formula; system; functional; remark; result
free-standing (111) slab of polar orthorhombic (Pca21) ZrO2 with 5 cation layers; polar axis ∥ c, double-sided NH3 adsorption at 1 per 46 Å² per face; r2SCAN+rVV10; not checked against measurements; "spacing between cation layers 1 and 2 (counted from the polarization's positive face) 2.926 Å; spacing between cation layers 2 and 3 (counted from the polarization's positive face) 2.988 Å; spacing between cation layers 3 and 4 (counted from the polarization's positive face) 2.988 Å; spacing between cation layers 4 and 5 (counted from the polarization's positive face) 2.974 Å"
nonpolar o-phase (Pbcn) Hf0.5Zr0.5O2 (010) film with 4 layers of metal ions and vacuum on both sides; pristine surface, alternating planes of hafnium and zirconium, indexed using lattice parameters 4.9, 5.7 and 5.2 Å; r2SCAN+rVV10; not checked against measurements; "spacing between cation layers 1 and 2 (counted from the face with the higher vacuum level) 2.791 Å; spacing between cation layers 2 and 3 (counted from the face with the higher vacuum level) 2.824 Å; spacing between cation layers 3 and 4 (counted from the face with the higher vacuum level) 2.770 Å"